Calculated properties

Crystal  Space group  System  Method  Remark  Result
atomic N adsorbed on Al/Cu-terminated θ-CuAl2(101)  -  -  rev-vdW-DF2  this method missed its lab check; the surface itself rearranges  formation energy w.r.t. NH3(g) + H2(g) -0.44 eV
the aqueous cleavage of the Si-C bond of Si(OH)3-CH3 (a cluster model of a low-k organosilicate) by acid hydrolysis with H3O⁺  -  4 further explicit waters, etchant at 1 mol/L, an alternative to the lowest path found, direct path with no adduct  DLPNO-CCSD(T)/CBS//B3LYP-D4 plus ωB97M-V/SMD solvation  this method missed its lab check; probably too high, as the hydronium must stay beside the bond  ΔG‡(25 °C, largest rise from reactants or any earlier minimum) 183.6 kJ mol⁻¹
reaction CoCp2* → Co(cyclo[CCHCHCHCH])(Cp)* + H* on Co/Si-terminated CoSi(100) precovered with 14.1 Si per nm²  -  slab cell with a surface area of 1.56 nm²  r2SCAN+rVV10//rev-vdW-DF2  the same calculation in rev-vdW-DF2 missed its lab check on clean surfaces' barriers; the slab's lower magnetic state isn't used  activation energy from the adsorbed reactant 0.73 eV; transition-state energy relative to the gas-phase reactant -0.38 eV; transition-state energy relative to that on the clean surface, both referenced to the gas phase 0.87 eV
the gas-phase dissociative electron attachment e⁻ + Ni(EtCp)H → Ni(EtCp) + H⁻  -  -  CCSD(T)//ωB97X-D3(BJ)  not checked against measurements  thermochemical threshold at 0 K 2.10 eV
amorphous 2:1:3 indium-gallium-zinc oxide  -  O atom (bonded to 1 In, 1 Ga and 2 Zn; 3.70 Å from the defect) at an O vacancy with two H 3.6 and 3.9 Å away (charge +2; as one H on metal and a hydroxyl; the missing O was bonded to 1 In and 3 Zn; the metals nearest to the vacant site are Zn at 1.7 Å, Zn at 2.2 Å, Zn at 2.2 Å, In at 2.5 Å and Zn at 3.0 Å)  HSE06 on r2SCAN geometries  such values missed their lab check; a learned potential made the glass  electric quadrupole coupling constant C_Q of the O-17 nucleus -3.24 MHz
α-cristobalite SiO2(101) with 4.9 single silanols per nm²  -  reaction Al-O-H* + InMe3 → Al-O-InMe2* + CH4 (next cycle's ligand exchange; following O-H* + AlMe3 → O-AlMe2* + CH4 and then O-AlMe2* + H2O → O-AlMe(OH)* + CH4 and then O-AlMe(OH)* + H2O → O-Al(OH)2* + CH4; the grafted Al is bonded to one O and one OH of the surface), 1.63 nm² cell  HSE06-D3(BJ)//r2SCAN+rVV10  the reference surface relaxed to a lower form; the starting fragment isn't quite the equation's  theoretical energy gap of the unreacted thin slab including surface states 7.18 eV; vacuum-referenced highest occupied level of the unreacted slab -8.49 eV; vacuum-referenced LUMO level of the slab prior to the reaction -1.32 eV; theoretical transition-state bandgap of the thin slab with surface states included 5.84 eV; theoretical thin-slab band gap including surface states after the reaction and removal of any gaseous product 6.28 eV; highest occupied orbital energy E_HOMO of the reacted slab (vacuum level at zero, any gaseous product desorbed) -7.37 eV
otherwise clean Si(001)-(2×1)  -  reaction CH3* → CH2* + H* (decomposition of an adsorbed fragment; the group's H moves to a surface Si atom that is bonded to its site, and its C atom bonds to a surface Si atom that is bonded to its site) at neighbouring atoms of two dimers in one row (Si-CH3 and Si-H), A_cell = 2.36 nm²  r2SCAN+rVV10  a state with two lone dangling bonds may have a lower, spin-polarized form  change in the cell's outward dipole with the products adsorbed, from the surface before the step 0.00 e Å
Ni2Al3  No. 164  Zr diffusing by the vacancy mechanism, occupying the Ni lattice site, associated with a missing Ni atom  PBEsol on r2SCAN geometries  not checked against measurements; a lower resting form in this method isn't counted; an upper bound; activation energies built on it missed their lab check  migration barrier within the (001) plane 2.24 eV; upper bound on the barrier to 3D long-range migration, Em 2.43 eV; highest transition-state energy among the impurity hops, referenced to the ground-state impurity–vacancy complex 1.26 eV